Calculated properties

Q: What does B2GP-PLYP-D3(BJ)//ωB97X-D3(BJ) give for the gas-phase dissociation Ir(iPr-amd) → Ir + iPr-amd (iPr-amd: N,N'-diisopropylacetamidinato) (remark: not checked against measurements; includes a large, rough spin-orbit shift)?
A: The bond dissociation energy (BDE) at 0 K is 3.49 eV.

Q: What does PBEsol ΔSCF on r2SCAN+rVV10 geometries give for an N atom (in C10H31N5Ta, which has no bond to the surface; bonded to 2 C and Ta; N-C 1.45 Å, N-Ta 1.99 Å; one of 3 alike) of reacted Ta(NMe2)5 (turned into C10H31N5Ta (with H from the slab, with no bond to the surface)) on Ru(0001), with a full layer of H in fcc hollows (coverage 0.99 per nm²) (remark: not checked against measurements; other products may be lower; the hole is probably overscreened in this small cell; a charge-transfer final state, so the main line may lie higher)?
A: The N 1s XPS chemical shift vs. the mean for inequivalent N atoms bonded to 2 C and Ta in gas-phase Ta[N(CH3)2]5 (adsorbate-free surface work function added) is 2.06 eV.

Task: estimate the B2GP-PLYP-D3(BJ)//ωB97X-D3(BJ) result for the gas-phase EI fragmentation AlH3(PH3) + e⁻ → [AlH2(PH3)]⁺ + H + 2e⁻ (remark: not checked against measurements).
Answer: thermochemical threshold at 0 K 9.33 eV

Q: What does GGA-PBEsol give for Ni_6 cluster on bare TaN(100) with a distorted cubic structure of the substrate (most stable three-dimensional or standing geometry) (remark: the heaped form may be barely stable, or a saddle; a soft, vacancy-free slab, unlike the real crystal)?
A: The shortest intracluster Ni–Ni distance is 2.29 Å, the shortest interatomic distance to N in the surface is 1.85 Å, the Bader net charge on the supported cluster (positive = electron-deficient) is -0.54 e, the m_s of the cluster (Hirshfeld, net) is 0.0 μB and the cluster adhesion energy referenced to the unrelaxed gas-phase cluster in its supported shape (positive means bound) is 12.69 eV.